First-principles data

C2H5KN3O4PS (P-1), neutral O vacancy, site 2i at 0.39 0.79 0.92, O-rich by r²SCAN+rVV10 => defect formation enthalpy ΔHf 3.60 eV
Bi₃GaO₆ (Cmc2₁), (110) surface, O termination above Bi, O and Ga, from the bulk band edges by r2SCAN => ionization potential 5.71 eV
CeRuB2 (Pnma), (100) surface, ending in Ru over 2 B by r2SCAN => γ_surf 2.31 J/m²
ordered Ge₀.₃₁₂₅Si₀.₆₈₇₅ (P1), Si vacancy (V_Si), site at 1.0 0.5 0.5, multiplicity 1, Wyckoff letter a by r²SCAN with HSE06 band edges (remark: further charges may be stable) => unpaired-electron count n_unp at a net charge of 0 0.00, unpaired-electron count n_unp at a net charge of -1 1
corundum aluminum(III) oxide, Ru hopping between interstitial positions, 1+ charge state, unpaired electrons: 1 by RPA+ on HSE06's orbitals (remark: this method missed its lab check) => migration energy barrier Em within the (0 0 1) plane 2.95 eV
ordered Mg₀.₇₅Hg₀.₂₅S (Pmn2₁), Hg antisite on the S site (Hg_S), Wyckoff 2a (0, 0.84, 0.11), at the chemical potential limit that most favors the defect by r²SCAN with HSE06 band edges (remark: further charges may be stable) => formation energy (charge +2, Fermi level at VBM) -0.69 eV, formation energy (charge +1, Fermi level at VBM) 1.48 eV, formation energy (charge 0, Fermi level at VBM) 3.17 eV, formation energy (charge -1, Fermi level at VBM) 6.45 eV, formation energy (charge -2, Fermi level at VBM) 9.31 eV, formation energy (charge -3, Fermi level at VBM) 13.08 eV
beta-gallium sesquioxide, Fe–In defect pair (Fe_Ga–In_Ga) by PBE0 => binding energy Eb (isolated defects minus complex) for (Fe_Ga–In_Ga)[1+] from Fe_Ga[1+] + In_Ga[0] 0.04 eV, binding energy Eb (isolated defects minus complex) for (Fe_Ga–In_Ga)[0] from Fe_Ga[0] + In_Ga[0] 0.00 eV, binding energy Eb (isolated defects minus complex) for (Fe_Ga–In_Ga)[1-] from Fe_Ga[1-] + In_Ga[0] 0.02 eV
K₄ZnAs₂ (R-3m), As antisite on the Zn site (As_Zn), growth conditions giving the lowest defect formation energy by r²SCAN+rVV10 with HSE06 band edges => defect formation energy at mid-gap 0.56 eV
Th₃Tl₅ (Cmcm), (111) surface, Th termination above Th and 3 Tl by r2SCAN => vacuum work function 3.39 eV
Ga₂SnO₄ (Ama2), (010) surface, Sn termination above 2 O, from the bulk band edges by r2SCAN => ionization potential 5.91 eV
Cr₃Ge (Pm-3n), (211) surface, Cr termination above CrGe by r2SCAN => vertical relaxation of surface chromium (negative towards the centre of the slab) 0.02 Å
Sr₂GaNbO₆ (I4/m), (001) surface, GaNbO₄ termination above Sr₂O₂, from the bulk band edges by HSE06 => conduction band minimum below the vacuum level 2.15 eV
CaSnF₆ (Fm-3m), (110) surface, 2 F termination above CaSnF₂ by r2SCAN => γ_surf 0.63 J/m²
KSi₂P₃ (C2/c), K self-interstitial (Kᵢ), growth conditions giving the lowest defect formation energy by r²SCAN with HSE06 band edges => formation energy (charge +1, Fermi level at VBM) 0.52 eV, formation energy (charge 0, Fermi level at VBM) 2.16 eV
TiSn4O10 (P-1), (-112) surface, ending in 5 O over Ti2Sn8O10, from the bulk band edges by HSE06 => ionization potential 9.00 eV
SrAg₂MnV₂O₈ (C2/c), (110) surface, O (out of AgVO₂) termination above O, AgO, V, AgVO (out of AgVO₂) and O by r²SCAN+U => height of occupied surface states above the valence-band maximum (VBM) 0.28 eV, mean of the two principal surface stresses (tension positive) 0.9 N/m
CdAlSbS (R3m), Si-on-Al substitution (Si_Al) by HSE06 => ε(1+/0) − Ev 1.02 eV, Ec − ε(1+/0) 0.02 eV
TiGeO₄ (I-4m2), (101) surface, O termination above Ti, from the bulk band edges by HSE06 => conduction band minimum below the vacuum level 4.11 eV
GdNiSb₂ (P4/nmm), (100) surface, GdNiSb₂ termination above GdNiSb₂ by r2SCAN => vertical relaxation of surface gadolinium (negative towards the centre of the slab) -0.20 Å, vertical relaxation of surface nickel (negative towards the centre of the slab) -0.34 Å
Li2O (Pnma), (100) surface, ending in Li over Li and 2 O by r2SCAN => height of occupied surface states above the valence-band maximum (VBM) 0.24 eV, mean of the two principal surface stresses (tension positive) 1.8 N/m
ScWN3 (P21/m), Sc vacancy by r²SCAN with HSE06 band edges => unpaired-electron count n_unp at a net charge of +3 0.00, unpaired-electron count n_unp at a net charge of +2 1, unpaired-electron count n_unp at a net charge of +1 0.00, unpaired-electron count n_unp at a net charge of -3 0.00
HfZr₂NiRh₂Al₃ (Amm2), (131) surface, NiAl termination above Zr and, on the other side, 2 Rh termination above HfZr by r2SCAN => surface energy γ̄ (mean of top and bottom surfaces) 1.88 J/m², tensile surface stress averaged over both faces and all in-plane directions 1.8 N/m
CoGeTe (Pbca), (100) surface, Ge termination above Te, from the bulk band edges by r2SCAN => ionization potential 5.05 eV
cubic perovskite monostrontium ruthenate, neutral O vacancy (V_O), under oxygen-rich conditions by r2SCAN (remark: Another defect let the crystal relax to a form that is 22 meV per atom lower, so the crystal is unstable at 0 K, and these numbers are for the undistorted form) => defect formation enthalpy ΔHf 3.17 eV
wurtzite aluminium nitride, Ti–Y defect pair (Ti_Al–Y_Al) by r2SCAN => ε(1+/0) − Ev 3.19 eV, ε(0/1-) − Ev 4.30 eV
AgZnInTe₃ (Cm), Sn-on-In substitution (Sn_In) by r²SCAN+rVV10 with HSE06 band edges => emission FWHM at 300 K for hole capture in charge state 0 0.25 eV
YPO₄ (yttrium(III) phosphate) (P2₁/c), (010) surface, a half layer of O termination above O by r2SCAN => vertical relaxation of surface oxygen (negative towards the centre of the slab) -0.17 Å
quartz (silicon(IV) oxide) (P3₂21), Ga–Cu defect pair (Ga_Si–Cuᵢ) by HSE06 (remark: the host may rearrange around Ga_Si–Cu_i(-2)) => metastable ε(1-/2-) − Ev 5.90 eV, metastable Ec − ε(1-/2-) 1.88 eV
MgCdO2 (Cm), O vacancy, site 2a at 0.31 0 0.46, in the growth that favours it most by r²SCAN with HSE06 band edges (remark: further charges may be stable) => formation energy (charge +2, Fermi level at VBM) -1.95 eV, formation energy (charge +1, Fermi level at VBM) -0.68 eV, formation energy (charge 0, Fermi level at VBM) 0.56 eV
ordered LiBaSb₀.₅As₀.₅ (P-6m2), O-on-Sb substitution (O_Sb), growth conditions giving the lowest defect formation energy by r²SCAN+rVV10 with HSE06 band edges => formation energy (charge +1, Fermi level at VBM) 0.85 eV
Ag₂SnTeSe₂ (Cmc2₁), Eu-on-Ag substitution (Eu_Ag) by r²SCAN+rVV10 with HSE06 band edges (remark: further charges may be stable) => unpaired-electron count n_unp at a net charge of +1 7
Dy₂OS₂ (Pnma), Sm-on-Dy substitution (Sm_Dy), Wyckoff 4c, x = 0.04, y = 0.25, z = 0.21 by r²SCAN with HSE06 band edges => N_unpaired (excluding 4f, q = +1) 1, N_unpaired (excluding 4f, q = 0) 0.00